Formula; Space group; Method; Volume [Å³/atom]
NiCu7; C2/m, monoclinic; GFN1-xTB (tight binding); 13.7